Calculated properties

Task: estimate the PET-OMat-S (machine-learned potential) result for Li₂PdIn in F-43m, no. 216 (-2% uniaxial deformation along [111]).
Answer: volume 16.3 Å³ per atom

Task: estimate the DFT-LDA result for MnP-type nickel monosilicide (remark: doubtful: it includes the strain energy of another functional's geometry).
Answer: energy of formation -0.59 eV per atom
Measurements on it find a formation enthalpy of -20.6 kcal/mol (298 K).

Task: estimate the r2SCAN meta-GGA result for LiNbO2 in P63/mmc (at 4.5 GPa).
Answer: computed smallest direct gap 1.867 eV

Q: What does GGA-PBEsol give for LiCaN in Pnma, no. 62 (+1% biaxial strain parallel to (001))?
A: The volume is 14.1 Å³ per atom.

Q: What does SCAN give for Ti₂CN in R-3m, no. 166 (in the Zr₂CN lattice)?
A: The density of states within about 0.2 eV of the Fermi level is 0.451 states/eV per atom and the mean Fermi velocity is 4.617 10⁵ m/s.

Q: What does GGA-PBEsol give for MoGa4 in Immm (on the lattice of CrGa4)?
A: The density of states within about 0.2 eV of the Fermi level is 0.567 states/eV per atom, the spin polarisation near the Fermi level is -1.90 % and the largest spin moment on one atom is 0.427 μB.

Q: What does GGA-PBEsol give for w-boron nitride (-1% biaxial strain parallel to (10-10))?
A: The lattice constant c is 4.163 Å, the density is 3.564 g/cm³, the mean distance to the nearest neighbour is 1.550 Å, the shortest distance from N to its first shell of neighbours is 1.550 Å, the longest distance from N to its first shell of neighbours is 1.559 Å and the strain normal to the (10-10) plane is 0.217 %.
Experiment gives unstrained BN (w-BN, P63mc) a = 2.55, c = 4.213 Å (298 K, X-ray structural analysis). Experiment gives unstrained BN (wurtzite, P63mc) a density of 3.487 g/cm³.

Task: estimate the PBE0@PBE result for wurtzite GaAs in P63mc.
Answer: computed band gap 1.87 eV
Experiment gives GaAs (phase not stated) a band gap of 1.43 eV (E0 gap).

Q: What does AM05 give for CuPt₇ in Fm-3m, no. 225?
A: The energy of formation is -0.08 eV per atom.

Task: estimate the GGA-PBE result for CoFe in Cmmm.
Answer: density of states within about 0.2 eV of the Fermi level 0.811 states/eV per atom, spin polarisation near the Fermi level -64.26 % and largest spin moment on one atom 2.564 μB
When Fe0.5Co0.5 (alloy) is measured, the ordered moment is 2.9 μB (for Fe, neutron diffraction).

Q: What does GGA-PBEsol give for Cd₂Mg₆S₅Se₃ in P3m1, no. 156?
A: The hole mass (harmonic mean over directions) is 0.430 m_e.

Task: estimate the GGA-PBEsol result for YMnSi in P4/nmm.
Answer: energy of formation -0.62 eV per atom

Task: estimate the PBE+U result for Ca₂LuVO₆ in P2₁/c, no. 14.
Answer: largest spin moment on one atom 0.000 μB

Q: What does GGA-PBEsol give for CsSr₂AsCl₂ in P-6m2, no. 187 (under +0.75% shear between [0001] and [1-100])?
A: The mean distance to the nearest neighbour is 3.164 Å, the shortest distance from Cs to its first shell of neighbours is 3.379 Å and the longest distance from Cs to its first shell of neighbours is 3.405 Å.

Task: estimate the optB86b-vdW result for zirconium monogermanide (ZrGe) in Fm-3m, no. 225.
Answer: density of states within about 0.2 eV of the Fermi level 0.254 states/eV per atom, mean Fermi velocity 4.621 10⁵ m/s, shear modulus (Hill average) 48.80 GPa, Young's modulus (Hill average) 128.2 GPa, elastic constant C11 276.6 GPa and elastic constant C12 33.73 GPa

Q: What does r2SCAN meta-GGA give for tantalum(V) nitride (Ta₃N₅) in Imm2, no. 44 ((001) plane strained biaxially by +3%, remaining dimensions unchanged)?
A: The mean distance to the nearest neighbour is 2.033 Å, the shortest distance from N to its first shell of neighbours is 2.003 Å and the longest distance from N to its first shell of neighbours is 2.408 Å.